Compound, Symmetry, Theory, Result
ScRuGa2, Fm-3m, r²SCAN, mean Bader basin volume (Sc) 10.3 Å³; mean Bader basin volume (Ru) 20.2 Å³; mean Bader basin volume (Ga) 15.3 Å³
Eu7H12Br2, P-6, r²SCAN, mean Bader basin volume (Eu) 19.8 Å³; mean Bader basin volume (H) 10.3 Å³; mean Bader basin volume (Br) 29.4 Å³
Ag7VF12, R-3, r²SCAN, mean Bader basin volume (Ag) 18.8 Å³; mean Bader basin volume (V) 6.1 Å³; mean Bader basin volume (F) 13.6 Å³
Ga2SbSe4, P4/nnc, r²SCAN+rVV10, mean Bader basin volume (Ga) 13.7 Å³; mean Bader basin volume (Sb) 28.0 Å³; mean Bader basin volume (Se) 31.7 Å³